Simulation summary

Q: What does DFT (r2SCAN) give for Au3Sb (space group Pm-3m)?
A: The ⟨V_Bader⟩(Au) is 19.5 Å³ and the ⟨V_Bader⟩(Sb) is 19.4 Å³.

Task: estimate the r2SCAN+U result for FeZr3F15 (space group R-3c).
Answer: ⟨V_Bader⟩(Fe) 7.4 Å³, ⟨V_Bader⟩(Zr) 9.2 Å³ and ⟨V_Bader⟩(F) 12.8 Å³

Task: estimate the r2SCAN+rVV10 result for monoclinic C₄H₁₆Ga₂MnN₄S₄ (space group C2/c, no. 15).
Answer: ⟨V_Bader⟩(N) 13.1 Å³, ⟨V_Bader⟩(H) 5.0 Å³, ⟨V_Bader⟩(Mn) 11.3 Å³, ⟨V_Bader⟩(Ga) 12.6 Å³, ⟨V_Bader⟩(C) 7.5 Å³ and ⟨V_Bader⟩(S) 31.7 Å³

Task: estimate the DFT (r2SCAN) result for monoclinic RbNaAgF₆ (space group C2, no. 5).
Answer: ⟨V_Bader⟩(Rb) 27.3 Å³, ⟨V_Bader⟩(Na) 8.3 Å³, ⟨V_Bader⟩(Ag) 11.1 Å³ and ⟨V_Bader⟩(F) 17.4 Å³

Task: estimate the r2SCAN+rVV10 result for C10H22N2O (space group C2/c).
Answer: ⟨V_Bader⟩(C) 7.7 Å³, ⟨V_Bader⟩(H) 6.1 Å³, ⟨V_Bader⟩(O) 21.0 Å³ and ⟨V_Bader⟩(N) 11.6 Å³

Task: estimate the DFT (r2SCAN) result for hexagonal K₄MgCdSn₂ (space group P6̄m2, no. 187).
Answer: ⟨V_Bader⟩(K) 25.5 Å³, ⟨V_Bader⟩(Mg) 17.9 Å³, ⟨V_Bader⟩(Cd) 40.0 Å³ and ⟨V_Bader⟩(Sn) 64.7 Å³

Q: What does DFT (r2SCAN) give for monoclinic FeCo (space group C2/m, no. 12)?
A: The ⟨V_Bader⟩(Fe) is 11.1 Å³ and the ⟨V_Bader⟩(Co) is 11.7 Å³.

Task: estimate the r2SCAN+rVV10 result for triclinic Ce₆CoBr₁₀ (space group P1̄, no. 2).
Answer: ⟨V_Bader⟩(Ce) 23.3 Å³, ⟨V_Bader⟩(Co) 28.6 Å³ and ⟨V_Bader⟩(Br) 39.1 Å³

Task: estimate the DFT (r2SCAN) result for Y2Zn16Al (space group R3m).
Answer: ⟨V_Bader⟩(Y) 16.4 Å³, ⟨V_Bader⟩(Zn) 15.5 Å³ and ⟨V_Bader⟩(Al) 13.9 Å³

Task: estimate the DFT (r2SCAN) result for monoclinic Y₆Ge₃AsS₂ (space group C2/m, no. 12).
Answer: ⟨V_Bader⟩(Y) 15.9 Å³, ⟨V_Bader⟩(Ge) 33.8 Å³, ⟨V_Bader⟩(As) 33.1 Å³ and ⟨V_Bader⟩(S) 29.2 Å³

Q: What does r2SCAN+rVV10 give for KPuTeCl2 (space group Cmcm)?
A: The ⟨V_Bader⟩(K) is 21.1 Å³, the ⟨V_Bader⟩(Pu) is 22.1 Å³, the ⟨V_Bader⟩(Te) is 47.1 Å³ and the ⟨V_Bader⟩(Cl) is 34.3 Å³.

Q: What does DFT (r2SCAN) give for Sr3In6Sn5 (space group Pmmn)?
A: The ⟨V_Bader⟩(Sr) is 22.4 Å³, the ⟨V_Bader⟩(In) is 29.8 Å³ and the ⟨V_Bader⟩(Sn) is 35.3 Å³.

Task: estimate the DFT (r2SCAN) result for alpha-U.
Answer: ⟨V_Bader⟩(U) 19.6 Å³

Task: estimate the DFT (r2SCAN) result for orthorhombic Ca₃Pt₃Tl₂Pb (space group Amm2, no. 38).
Answer: ⟨V_Bader⟩(Ca) 13.6 Å³, ⟨V_Bader⟩(Pt) 29.3 Å³, ⟨V_Bader⟩(Tl) 26.1 Å³ and ⟨V_Bader⟩(Pb) 26.4 Å³

Q: What does DFT (r2SCAN) give for triclinic Mn₃Fe₉C₄ (space group P1, no. 1)?
A: The ⟨V_Bader⟩(Mn) is 9.8 Å³, the ⟨V_Bader⟩(Fe) is 10.3 Å³ and the ⟨V_Bader⟩(C) is 9.2 Å³.

Q: What does DFT (r2SCAN) give for rhombohedral KSc₃Cr₂O₈(OH)₆ (space group R3̄m, no. 166)?
A: The ⟨V_Bader⟩(K) is 18.9 Å³, the ⟨V_Bader⟩(Sc) is 8.4 Å³, the ⟨V_Bader⟩(Cr) is 7.3 Å³, the ⟨V_Bader⟩(O) is 16.6 Å³ and the ⟨V_Bader⟩(H) is 2.1 Å³.

Q: What does r2SCAN+U+rVV10 give for RbCuCl3 (space group Pbcn)?
A: The ⟨V_Bader⟩(Rb) is 27.4 Å³, the ⟨V_Bader⟩(Cu) is 10.5 Å³ and the ⟨V_Bader⟩(Cl) is 28.5 Å³.

Task: estimate the DFT (r2SCAN) result for MnAuGa (space group Immm).
Answer: ⟨V_Bader⟩(Mn) 12.3 Å³, ⟨V_Bader⟩(Au) 21.9 Å³ and ⟨V_Bader⟩(Ga) 14.6 Å³

Q: What does DFT (r2SCAN) give for hexagonal KAu₅ (space group P6/mmm, no. 191)?
A: The ⟨V_Bader⟩(K) is 18.7 Å³ and the ⟨V_Bader⟩(Au) is 21.9 Å³.

Q: What does DFT (r2SCAN) give for monoclinic MgMnCrS₄ (space group C2/c, no. 15)?
A: The ⟨V_Bader⟩(Mg) is 6.4 Å³, the ⟨V_Bader⟩(Mn) is 10.2 Å³, the ⟨V_Bader⟩(Cr) is 9.8 Å³ and the ⟨V_Bader⟩(S) is 26.8 Å³.

Task: estimate the DFT (r2SCAN) result for tetragonal LaAuZnAl₂ (space group I4̄m2, no. 119).
Answer: ⟨V_Bader⟩(La) 23.0 Å³, ⟨V_Bader⟩(Au) 30.4 Å³, ⟨V_Bader⟩(Zn) 20.5 Å³ and ⟨V_Bader⟩(Al) 14.5 Å³

Task: estimate the r2SCAN+U result for orthorhombic CsGaCrF₆ (space group Imma, no. 74).
Answer: ⟨V_Bader⟩(Cs) 37.7 Å³, ⟨V_Bader⟩(Ga) 6.4 Å³, ⟨V_Bader⟩(Cr) 10.3 Å³ and ⟨V_Bader⟩(F) 14.6 Å³

Task: estimate the r2SCAN+U+rVV10 result for trigonal ordered Hf₀.₅Ti₀.₅Cl₃ (space group P3̄1c, no. 163).
Answer: ⟨V_Bader⟩(Hf) 11.4 Å³, ⟨V_Bader⟩(Ti) 11.6 Å³ and ⟨V_Bader⟩(Cl) 29.5 Å³

Task: estimate the r2SCAN+U+rVV10 result for trigonal RbSrVBr₆ (space group P3̄1c, no. 163).
Answer: ⟨V_Bader⟩(Rb) 29.1 Å³, ⟨V_Bader⟩(Sr) 19.9 Å³, ⟨V_Bader⟩(V) 10.4 Å³ and ⟨V_Bader⟩(Br) 42.2 Å³